Calculated properties

Task: estimate the revTPSS result for CaY2Pt2Au [I4mm].
Answer: density of states within about 0.4 eV of the Fermi level 0.561 states/eV per atom

Task: estimate the PBEsol+DMFT result for ScRh3C [Pm-3m].
Answer: largest lasting moment of a d shell in the paramagnet 0.026 μB, largest instantaneous moment of a d shell 1.241 μB and mass enhancement of the quasiparticles 1.125